DFT results

Crystal; Space group; Theory; Remark; Hole mass (harmonic mean over directions) [m_e]
CdInO4Sc; R3m; PBE; doubtful; 2.344